| compound | case | theory | remark | result |
|---|---|---|---|---|
| the gas-phase reaction Si(OCH3)3(CH2CH2CH3) + SiH(OSiH3)3 → Si(OCH3)2(CH2CH2CH3)(Si(OSiH3)3) + CH3OH | second reactant: a molecular model of a hydride; surface modeled: silica | r2SCAN-D4//ωB97X-D3(BJ) | not checked against measurements | activation enthalpy ΔH‡ at 298 K for the singlet pathway from isolated reactants 232.2 kJ mol⁻¹ |
| CH3CNHCH2(ads) → CH3CNHCH(ads) + H(ads) on the Rh(111) surface | - | r2SCAN+rVV10//rev-vdW-DF2 | the same calculation in rev-vdW-DF2 missed its lab check; the slab's lower magnetic state isn't used | forward activation barrier from the adsorbed reactant 0.43 eV |
| (111) face of silicon with one hydrogen atom chemisorbed on each outermost atom | band of the Si-H stretch of SiH bonded to three Si (4 modes per cell) at the reacting site before the step Si-H* + MoO2Cl2 → Si-MoO2Cl* + HCl, simulation cell of 1.2 nm² | rev-vdW-DF2 | - | intensity-weighted band center in the harmonic approximation 2073 cm⁻¹ |
| H-terminated Si(001)-(2×1) apart from the reaction site, with one subsurface Ga atom directly below the reaction site | reaction Ge2H6(g) → GeH3* + GeH3* (dissociative adsorption) at the two atoms of one dimer (bare Si and bare Si), surface supercell of 2.36 nm² | rev-vdW-DF2//r2SCAN+rVV10 | not checked against measurements | precursor-state adsorption energy before reaction (negative = bound) -0.41 eV; best-site reaction energy, separated reactants to product (best of the sites found) -1.88 eV |
| C at the Σ7 (321)[-111] symmetric tilt grain boundary in fcc Ir | interstitial, 1.21 solute atoms per nm² | r2SCAN | - | shortest carbon-iridium distance 1.98 Å; Bader charge of the C solute -0.58 e; normal expansion relative to the clean grain boundary 0.08 Å |
| Si3N4 glass | one Ne atom, lowest-energy interstitial site of one cell, centre 2.7 Å from the nearest pristine host atom, shortest contact with the host Ne···N 2.72 Å | r2SCAN+rVV10 | not checked against measurements; a learned potential made the glass | incorporation energy relative to the isolated gas species (negative if bound) 0.05 eV; ZPE correction to E_sol 0.03 eV |
| methyl-terminated amorphous SiO2 with residual OH (2.8 Si-CH3 and 1.4 OH per nm²), a model of SiOCH | reaction OH* + BuCCH → C6H9* + H2O (BuCCH = 1-hexyne), supercell area of 1.45 nm² | r2SCAN+rVV10 | one patch of a glass that a learned potential made; the slab may have a lower form | final-state (FS) bond length of the new Si–C bond 1.79 Å |
| bare Mo(110) | (cyclopentadienyl)trimethoxohafnium adsorbed, 1.12 nm² cell, gas at 10 Pa | transition-state theory on rev-vdW-DF2//r2SCAN+rVV10 | this method missed its lab check on desorption | log10 of the fractional coverage of physisorbed or chemisorbed intact molecules in equilibrium with the gas at 250 °C, not counting reactions 0.0 |